CaVO2 (space group R-3m), at 600 K / r2SCAN+U / percentage ratio of third-order to harmonic forces under classical thermal sampling: 21 / % of heat-carrying phonon scattering from 4ph processes: 11 / coherence contribution to lattice thermal conductivity in percent: 2
Mn$_{3}$GaVSe$_{8}$ (space group #160), at a temperature of 300 K / r²SCAN / percentage ratio of third-order to harmonic forces under classical thermal sampling: 22 / % of heat-carrying phonon scattering from 4ph processes: 5 / coherence contribution to lattice thermal conductivity in percent: 10
In$_{2}$SiTe (space group #122), at a temperature of 300 K / r2SCAN+rVV10 / percentage ratio of third-order to harmonic forces under classical thermal sampling: 19 / % of heat-carrying phonon scattering from 4ph processes: 20 / coherence contribution to lattice thermal conductivity in percent: 1
BaSrSi (space group Pnma), at 600 K / r²SCAN / percentage ratio of third-order to harmonic forces under classical thermal sampling: 28 / % of heat-carrying phonon scattering from 4ph processes: 13 / coherence contribution to lattice thermal conductivity in percent: 24